Computed values

We ran r2SCAN on Zr segregant at the Σ3 (111)[1-10] STGB in bcc Mo (solute at its minimum-energy site, area per solute 0.69 nm²) and found that its minimum Zr-Mo distance from the solute is 2.74 Å, its Zr solute charge from Bader analysis is 1.29 e and its atomic volume of the Zr solute (Voronoi) is 18.6 Å3.